Calculated properties

RuSi (Pm-3m), vacancy-assisted lanthanum migration, substitutional on the Ru site, paired with V_Ru by PBEsol on r2SCAN geometries (remark: not checked against measurements) => binding energy of the solute–vacancy pair (positive values mean binding) 0.99 eV
NbSi2 (P6222), vacancy-assisted germanium migration, substitutional on the Si site, paired with V_Si by r2SCAN (remark: not checked against measurements) => binding energy of the solute–vacancy pair (positive values mean binding) 0.17 eV
Ni3Si (Pm-3m), vacancy-assisted tin migration, starting from Sn_Ni + V_Ni, lowest-energy pair with Sn moved to the Si site by RPBE on r2SCAN geometries (remark: not checked against measurements; the host rearranges differently round the pair and the lone vacancy) => binding energy of the solute–vacancy pair (positive values mean binding) 0.62 eV
Ti5Si3 (P63/mcm), vacancy-assisted rhodium migration, substitutional on the Ti site, paired with V_Ti by optB86b-vdW on r2SCAN geometries (remark: not checked against measurements) => binding energy of the solute–vacancy pair (positive values mean binding) 0.31 eV